With HSE06, we obtain for WRh5 (P-62m, #189) a D(E) averaged from about 0.2 eV below to about 0.2 eV above E_F of 0.687 states/eV per atom.
With HSE06, we obtain for BaLaAg2Sb2 (P-3m1) (on the lattice of BaLaPd2Sb2) a D(E) averaged from about 0.2 eV below to about 0.2 eV above E_F of 0.420 states/eV per atom.